DFT results

Task: estimate the DD-RSH-CAM result for Sn on Se's site in 2H-WSe2 (P63/mmc).
Answer: r<sub>min</sub>(Sn–W), charge state q = -2 2.79 Å and Δr(Sn) from the lattice site, q = -2 0.37 Å